Simulation summary

Si2 Ti1 in #70, Mg_Ti at the (001) stacking fault, R = 1/4[110], b < a < c setting by r2SCAN meta-GGA -> net atomic charge of Mg from Bader analysis, site nearest the fault plane 1.62 e, distance between magnesium and its closest atom, for Mg on the site nearest the fault plane 2.649 angstrom, net atomic charge of Mg from Bader analysis, far from the fault 1.63 e, nearest-neighbor distance of Mg far from the fault 2.627 angstrom, relaxation volume Ω_rel in the bulk-like region distant from the fault 5.4 Å3
gas-phase dissociation GaBr3(thf) → GaBr3 + THF, thf: tetrahydrofuran by PBE0-D3(BJ)//ωB97X-D3(BJ) (remark: not checked against measurements) -> BDE(0 K) 1.09 eV
R-stacked bilayer WS2 sliding from the AbA BcB to the AbA CaC configuration, under 2 GPa of vertical compressive stress, atomic planes lettered upward, capitals mark anions by rev-vdW-DF2 (remark: the same calculation in r2SCAN+rVV10 missed its lab check; sensitive to the choice of valence shells) -> FK-model width of a shear domain boundary 3.16 nm
the gas-phase reaction BMe2(NHtBu) → BMe2(NH2) + Me2C=CH2 by ωB97M-V//PBE0-D3(BJ) (remark: not checked against measurements) -> enthalpy of activation, ΔH‡, at T = 298 K for one step 334.1 kJ/mol, single-step barrier height in Gibbs free energy at 298 K and 1 bar 330 kJ/mol, single-step barrier height in Gibbs free energy at 500 K and 1 bar 328 kJ/mol, single-step barrier height in Gibbs free energy at 700 K and 1 bar 326 kJ/mol
the gas-phase dissociative electron attachment e⁻ + RhCp(C2Me2) → Rh(C2Me2) + Cp⁻, C2Me2: 2-butyne by r²SCAN-D4//ωB97X-D3(BJ) (remark: not checked against measurements) -> thermochemical reaction threshold ΔE(0 K) 2.13 eV
amorphous MoO3 with an OH density of 4.1 nm⁻², as a model of native Mo oxide, full inhibitor layer of trimethoxy(propyl)silane (bound by Si(nPr)(OMe)3 → SiC5H13O2* + CH3O*), 1.46 nm² periodic slab, molecular surface concentration 1.4 nm⁻² by HSE06-D3(BJ)//r²SCAN+rVV10 (remark: r2SCAN+rVV10 missed its lab check on layers' densities and losses; not fully relaxed; one patch of a glass that a learned potential made; the reference surface relaxed to a lower form) -> mean energy of reaction per molecule -1.02 eV, reaction energy of re-inserting the least stable molecule into the layer -1.04 eV
isolated neutral Cl–Mn diatomic system, lowest-energy electronic solution found, vs. two non-interacting atoms by scalar-relativistic MP2 (remark: not checked against measurements) -> two-body interaction energy at 0.5 Å separation 850.2 eV, two-body interaction energy at 0.6 Å separation 496.6 eV, two-body interaction energy at 0.7 Å separation 291.4 eV, two-body interaction energy at 0.8 Å separation 166.4 eV, two-body interaction energy at 0.9 Å separation 98.94 eV, two-body interaction energy at 1 Å separation 62.80 eV
m-HfO2, N_{O}-N_{O} pair, q = +2, 3-coordinate O site, point group C1 by PBEsol at r²SCAN's lattice (remark: the ground state's spin is unsure) -> length of the defect's N-N bond 1.269 angstrom
ScOsGe in P-62m, r2SCAN structure by r²SCAN + Boltzmann transport with a constant mean free path (remark: this method missed its lab check; a component's sign depends on the scattering that is assumed; may not be converged; the bands' parts of the mean Hall coefficient nearly cancel, so unequal scattering could change even its sign; so anisotropic that a polycrystal's value can lie far from the mean; numerically unsure, as it hardly conducts in one direction) -> ordinary low-field Hall coefficient RH for B ∥ a at 295 K (negative for electrons) -10.5 ×10⁻¹⁰ m³/C, initial slope dρ_H/dB of the ordinary Hall resistivity at 295 K for B ∥ c (negative if electron-like) 36.6 ×10⁻¹⁰ m³/C, direction-averaged initial slope dρ_H/dB of the ordinary Hall resistivity at 295 K (negative if electron-like) 5.22 ×10⁻¹⁰ m³/C
Ni2 Si1 in #62, randomly located silicon vacancy defects (V_Si), 3.1 defects per 100 lattice sites, i.e. 9% of the Si sublattice by DFT (PBEsol) -> density 7.60 g cm⁻³, volume change relative to the perfect crystal with the same number of lattice sites (uncertainty at least 0.5 percentage points) -1.7 %
Ga1 In1 O4 Zn1 in #10, Al_{Zn}-V_{Zn} pair, Ga and Zn ordered in rows, charge 0, spin 1/2, about C1 symmetry, nucleus: In with 6 O at 2.10 to 2.28 Å, 4.62 Å from the atom with the most spin by r²SCAN on HSE06 geometries (remark: this charge is never the stable one) -> quadrupolar coupling constant CQ of ¹¹⁵In 209 MHz, spin-up minus spin-down electron count in the atom's Voronoi cell 0.000 electrons
a-SiN:H ([H] = 20 at.%, cell composition Si44N62H26), reaction Si-H + H2S → Si-SH + H2 of one molecule with one Si-H bond, at one 1.47 Å Si–H bond selected for a low transition-state energy, attacked Si coordinated by 1 H and 3 N, leaving H by 1 Si by PBE0-D3(BJ) on r²SCAN+rVV10 geometries (remark: the glass is a bond-switching model) -> calculated Γ-point band gap of the cell before the molecule is introduced 5.73 eV, calculated zone-center band gap of the supercell with the intact molecule next to the reaction site 5.83 eV, calculated zone-center band gap of the transition-state supercell 5.41 eV, calculated product-state energy gap of the cell at the Gamma point 5.63 eV
reaction Ru(cyclo[C(CH(CH2)(CH3))CHCHC(CH3)CHCH])* → Ru* + cyclo[C(CH(CH2)(CH3))CHCHC(CH3)CHCH]* on Ru(10-15) by harmonic transition-state theory on rev-vdW-DF2 (remark: this method missed its lab check on barriers; the barrier may be far too high, as the path may not begin at the reactant's lowest pose) -> log₁₀ of the forward rate constant kf (s⁻¹) at 200 °C 4.2, log₁₀ of the forward rate constant kf (s⁻¹) at 300 °C 5.9, log₁₀ of the forward rate constant kf (s⁻¹) at 400 °C 7.0, common logarithm of the rate constant of the back reaction in s⁻¹ per site, at 300 °C and unit coverages 7.1
(110) facet of IrAl, Al/Ir-terminated, with adsorbed PF3, surface cell area 1.02 nm² by rev-vdW-DF2 -> work function at a coverage of 1.0 per nm² 5.26 eV, average net Bader charge on each adsorbate at 1.0 nm^-2 0.03 e, work function at a coverage of 2.0 per nm² 5.29 eV, average net Bader charge on each adsorbate at 2.0 nm^-2 0.04 e, work function at a coverage of 2.9 per nm² 5.23 eV, average net Bader charge on each adsorbate at 2.9 nm^-2 0.04 e
gaseous AlCl, name: aluminium monochloride by B2GP-PLYP-D3(BJ)//ωB97X-D3(BJ) -> first vertical ionization energy 9.24 eV, first adiabatic ionization energy 9.13 eV
atomic F adsorbed on bare tetragonal W2N(001), of the β-Mo2N type, coverage of 0.68 nm⁻² by r²SCAN+rVV10 (remark: the clean slab may have lower forms; the surface is metastable, as it has a lower form; a bond of the surface opens) -> sum of the net atomic Bader charges over the adsorbate -0.70 e, Δφ upon adsorption 0.16 eV, absolute net spin population of the adsorbate from Hirshfeld analysis 0.00 μ_B